DFT results

- Ge dangling bond (backed by three O) with P in place of the Ge near the interface of GeO2 on Ge(001), a-GeO₂ side of interface 2, d = 3.6 Å: HSE06 (remark: one site in one model; this method missed its lab check) isotropic P-31 hyperfine coupling of the atom with the most spin (charge state +1) 2241.7 MHz